Simulation summary

r2SCAN predicts that a BaAgTe2(111) slab in P4/nmm, no. 129 (remark: perhaps lowered by a distortion) has a γ_surf of 0.38 J m⁻².
r2SCAN predicts that the (13-1) surface of VNi4Ge in C2/m has a work function Φ of 4.81 eV.